Computed values

Calculations on La₁₀O₃Si₈ (space group P6/mmm) with DFT-r2SCAN yield an average Bader charge of La of 1.47 e, an average Bader charge of Si of -1.32 e and an average Bader charge of O of -1.41 e. With r²SCAN+rVV10, we obtain for CsCaCdI5 (space group C2/c) a calculated band gap E_g of 3.2 eV. Calculations on Al₂GaGe₂RhSc₃ (space group Amm2) with DFT-r2SCAN yield a ΔE_f of -0.9 eV atom⁻¹. With DFT-r2SCAN, we obtain for B₂Cr₂V (space group P4/mbm) a L* of 79, an a* of 2, a CIELAB b* of 1 and a C* of 2.